Computed values

sodium iron arsenide (space group #129) by TPSS (remark: doubtful) -> density of states within about 0.4 eV of the Fermi level 0.611 states/eV per atom
(100)-oriented Co2MnP2W surface (space group #31), film 7.1 angstroms in thickness by PBEsol -> net moment 0.44 μB per atom
(100)-oriented MoN6Ti5 surface (space group #12), film 4.5 angstroms in thickness by PBEsol -> surface energy 2.96 J/m²
gallium selenide, point defect V_Se^{0} in a sheet, calculated in a cell of 36 atoms by PBE -> height between the outermost atoms 5.083 Å, mean outward shift of the defect site's first shell of neighbours -0.266 Å, largest shift of a host atom 0.318 Å